formula  space group  theory  remark  highest Γ-point phonon frequency [1/cm]
GdHO5S  P2_1/c  r2SCAN  without LO-TO splitting  3679
MgSe3Zr  P2_1/m  r²SCAN+rVV10  without LO-TO splitting  300
La4O4S2Se  Amm2  r2SCAN  without LO-TO splitting  491
Hf2N2O  I4/mmm  r2SCAN  without LO-TO splitting  800